We ran HSE06 on r²SCAN geometries on an In atom (bonded to 5 O; 2.80 Å from the defect) at interstitial H (charge -1; as a hydroxyl; nearest metals Ga at 2.5 Å, Zn at 2.7 Å, In at 2.8 Å, In at 3.1 Å and In at 3.1 Å) in low-density a-InGaZnO₄ model with ρ = 4.75 g·cm⁻³ (remark: such values missed their lab check, which had only other elements; a learned potential made the glass; metals trap two of the electrons, and in HSE06 such forms are almost never as stable as charge +1; includes a lasting rearrangement of the glass) and found that its QCC C_Q for In-115 is -393 MHz.